1. Ba2AgBi [Cmcm]: r2SCAN+rVV10 density 5.68 g/cm³, energy above competing phases 200 meV/atom, cohesive energy 3.18 eV/atom, states at Fermi level 0.48 per eV per atom
2. LiMgH3 [Pnma]: DFT-HSE06 net moment 0.00 μB/atom